First-principles data

- 4H-silicon carbide (P6<sub>3</sub>mc), antisite Si on the C sublattice next to an Al dopant on a Si site, 4H polytype, charge 0, spin 1/2, on the quasi-cubic site of C and the quasi-cubic site of Si, about C3v symmetry, nucleus: C with 4 Si at 1.92 to 1.93 Å, 4.9 Å from the atom with the most spin: HSE06 principal ¹³C hyperfine value (smallest in size) 11.6 MHz, principal ¹³C hyperfine value (middle in size) 11.6 MHz, principal ¹³C hyperfine value (largest in size) 12.2 MHz, core-polarization part of the isotropic ¹³C hyperfine coupling 0.35 MHz